DFT results

the reaction NO* → N* + O* on Ni(111) by rev-vdW-DF2 → TS N···O distance (bond cleavage) 1.67 Å, rigid-slab imaginary frequency at the first-order saddle point, given as a positive number 474 cm^-1, net Bader charge of the adsorbate at the transition state -1.12 e, ΔZPE‡ (forward) -0.06 eV
N–O bond cleavage NO* → N* + O* on the N/Ti-terminated (100) face of TiN by rev-vdW-DF2 → TS N···O distance (bond cleavage) 1.73 Å, rigid-slab imaginary frequency at the first-order saddle point, given as a positive number 407 cm^-1, net Bader charge of the adsorbate at the transition state -1.08 e, ΔZPE‡ (forward) -0.03 eV
dissociation of adsorbed N2O into adsorbed N2 and O on CO-precovered Ru(0001) (7.9 CO per nm²), lateral cell area: 1.02 nm² by rev-vdW-DF2 → TS N···O distance (bond cleavage) 1.66 Å, rigid-slab imaginary frequency at the first-order saddle point, given as a positive number 463 cm^-1, net Bader charge of the adsorbate at the transition state -1.09 e, ΔZPE‡ (forward) -0.03 eV
formation of N* and O* from NO* on the Si-terminated (021) plane of C49-type TiSi2 (axis convention a < c < b) by rev-vdW-DF2 (remark: the surface itself rearranges) → TS N···O distance (bond cleavage) 1.69 Å, rigid-slab imaginary frequency at the first-order saddle point, given as a positive number 472 cm^-1, net Bader charge of the adsorbate at the transition state -2.29 e, ΔZPE‡ (forward) -0.04 eV